Calculations on trigonal Ti3In2C2 [P-3m1, #164] with r²SCAN yield a formation energy of -0.74 eV atom⁻¹.

With HSE, we obtain for GaNbO4 [P2/c] a magnetization M of 0.00 μB per atom.

With r²SCAN, we obtain for orthorhombic SrLaAl2O5F [Cmcm, #63] a modulus of rigidity of 119 GPa and a Young's modulus of elasticity of 293 GPa.

Calculations on triclinic Al5O6(AsO4) [P-1, #2] with r²SCAN yield a magnetization M of 0.00 μB per atom.

Calculations on monoclinic CsRbW3Tc3Sb3Se3 [P21/m, #11] with HSE yield a calculated min. direct gap of 0.42 eV.

Calculations on the (11-20) surface of rhombohedral Ca4Al6O12(O2) [R3m, #160] with r²SCAN yield an ionization potential (IP) of 4.88 eV.

With band alignment in G0W0 (on r2SCAN's bands), we obtain for orthorhombic Cd5Zn(SH)S5Cl(010) surface [Pmn21, #31] a G0W0 ionization potential of 8.13 eV and a G0W0 electron affinity of the most stable surface of 5.37 eV.

With band alignment in G0W0 (on r2SCAN's bands), we obtain for the (010) surface of PbBiGaHf2Ti3O16 [P-1] a G0W0 ionization potential of 9.07 eV and a depth of the G0W0 quasiparticle conduction band edge below the vacuum level of 5.86 eV.

With a hydrogen-like model (on r2SCAN's band mass), we obtain for a H_{i} center in rhombohedral RbGa3O5 [R-3c, #167] (remark: a hydrogen-like estimate) a donor level below the CBM of 0.03 eV and a deepest defect level measured from the nearest band edge of 0.03 eV.

With r²SCAN, we obtain for tetragonal Pd4Te [P-421c, #114] a formation energy of -0.20 eV atom⁻¹.

Calculations on tetragonal Fe2MnSn(100) surface [P4/mmm, #123] with r²SCAN yield an E_surf of 1.49 J/m^2.

With r2SCAN+rVV10, we obtain for monoclinic LiGdHg7Cd7Te8Se8 [Pm, #6] a modulus of rigidity of 12 GPa and a Young's modulus of elasticity of 33 GPa.